Calculated properties

Sb on W's site in WO(P2O7) in C2/m (in the growth that favours it most) was studied in r²SCAN+rVV10 with HSE06 band edges, where its formation energy with Fermi level at valence band top (charge 0) equals 2.33 eV and its formation energy with Fermi level at valence band top (charge -1) equals 4.70 eV.
Within r²SCAN+rVV10 with HSE06 band edges, a vacancy on the O sublattice in SbAsO₄ in P2₁/m (Wyckoff position 4f (0.18, 0.56, 0.22), growth conditions most favorable for the defect) (remark: further charges may be stable) is found to have a formation energy with Fermi level at valence band top (charge +1) of -0.14 eV and a formation energy with Fermi level at valence band top (charge 0) of 0.40 eV.
Within r²SCAN with HSE06 band edges, V on Zn's site in CaZnOS in P63mc (in the growth that favours it most) (remark: further charges may be stable) is found to have a formation energy with Fermi level at valence band top (charge +3) of -1.48 eV and a formation energy with Fermi level at valence band top (charge +2) of -1.40 eV.
Within r²SCAN with HSE06 band edges, Ag-site Sr in chalcopyrite AgAlS₂ in I4̄2d (growth conditions giving the lowest defect formation energy) (remark: further charges may be stable) is found to have a formation energy with Fermi level at valence band top (charge -1) of 6.76 eV.